Simulation summary

compound & system & method & remark & result \\
\hline
COH* → OH* + C* on θ-CuAl2(101) (Al/Cu termination) & - & rev-vdW-DF2 & this method missed its lab check & activation barrier relative to the adsorbed reactant 0.16 eV \\
monoclinic ZrO2 & Nb_Zr–La_Zr, charge +1, spin 1/2, about C1 symmetry, nucleus: O with 1 O at 2.10 Å and 4 Zr at 2.21 to 2.51 Å, with the most spin & HSE06 hybrid DFT & a lower, rearranged state exists & p-projected spin magnetization within the atom's PAW sphere 0.413 electrons \\
product complex of the vapor-phase ligand redistribution ReF6 + AlH(CH3)2 → ReHF5 + Al(CH3)2F & in the doublet electronic state & ωB97M-V//ωB97X-D3(BJ) & not checked against measurements; strong spin-orbit coupling is left out & enthalpy change from the free reactants at 298 K -235.7 kJ/mol \\
amorphous In-Ga-Zn-O (In:Ga:Zn = 2:1:3) & Ga atom (bonded to 4 O; 2.97 Å from the defect) at interstitial H (charge -1; as a hydroxyl; nearest metals Zn at 2.4 Å, Zn at 2.5 Å, Ga at 2.5 Å, In at 2.8 Å and Ga at 3.0 Å) & r2SCAN meta-GGA & such values missed their lab check; a learned potential made the glass; metals trap two of the electrons, and in HSE06 such forms are almost never as stable as charge +1; includes a lasting rearrangement of the glass & NQCC C_Q for Ga-71 13.8 MHz; EFG asymmetry parameter η 0.33 \\